A Ga dopant on a Sb site (4-fold site) in Sr2PdCu4Sb3 [C222] (site fraction 1/9) was studied in GGA-PBEsol, where its DOS near E_F (about ±0.4 eV) equals 0.309 states/eV per atom.

A neutral Pd vacancy (11-fold site) in SrCaPd4In2 [P-6m2] (simulation box of 32 atoms) was studied in r²SCAN, where its DOS near E_F (about ±0.4 eV) equals 0.448 states/eV per atom.

Within r2SCAN+SOC, a neutral Xe interstitial in Sr2YS3 [P-3m1] (24-atom cell) is found to have a DOS near E_F (about ±0.4 eV) of 0.242 states/eV per atom.

Within r2SCAN+D3(BJ), 2H-NbSe2 is found to have a DOS near E_F (about ±0.4 eV) of 0.709 states/eV per atom.

Pt5NiAl9 [P3m1] was studied in vdW-DF-C09, where its DOS near E_F (about ±0.4 eV) equals 0.205 states/eV per atom.

Within HSE12, TiNbZnSn [Pmmm] is found to have a DOS near E_F (about ±0.4 eV) of 0.334 states/eV per atom.

Ti6SnPb [F4132] was studied in HSE, where its DOS near E_F (about ±0.4 eV) equals 0.967 states/eV per atom.

A Zn dopant on an In site in Ba3Pd7In2 [C2/m] (site fraction 1/6) was studied in r²SCAN, where its DOS near E_F (about ±0.4 eV) equals 0.400 states/eV per atom.

A neutral Sc vacancy (site 3 of 3) in Sc4InBiO [P21/m] (simulation box of 28 atoms) was studied in v2-sregTM, where its DOS near E_F (about ±0.4 eV) equals 0.729 states/eV per atom.

An In dopant on a Ge site (site 3 of 10) in Ge10Si5C [Pm] (site fraction 1/20) was studied in HSEsol, where its DOS near E_F (about ±0.4 eV) equals 0.083 states/eV per atom.

A S dopant on a Te site (site 1 of 2) in SnTe2 [P63mc] (site fraction 1/16) was studied in r2SCAN+rVV10, where its DOS near E_F (about ±0.4 eV) equals 0.418 states/eV per atom.

MnRu3In4Sn4 [P4] was studied in BEEF-vdW, where its DOS near E_F (about ±0.4 eV) equals 0.691 states/eV per atom, its spin polarisation in the vicinity of the Fermi level equals -8.19 % and its maximum local spin moment equals 2.843 μB.